At the r2SCAN meta-GGA level, rhombohedral ordered Sn3.5Si2.5Pb [#160] shows a formation enthalpy of 0.23 eV per atom.
According to PET-OMAD-S+D3(BJ) (machine-learned potential), rhombohedral sodium lutetium chloride Na3LuCl6 [#148] has a Hill-averaged shear modulus GH of 9.48 GPa, an aggregate Young's modulus Y (VRH) of 25.19 GPa, a stiffness matrix element C11 of 34.07 GPa, a stiffness matrix element C12 of 18.49 GPa, a stiffness matrix element C13 of 18.68 GPa and a stiffness matrix element C33 of 42.39 GPa.
According to WC, high-pressure clinoenstatite (magnesium metasilicate) [#15] has a CBM effective mass of 0.41 m_e.
According to r2SCAN+rVV10, tetragonal intermetallic Ni2AgCuIn8 [#89] has an average volume per atom of 19.3 A^3/atom.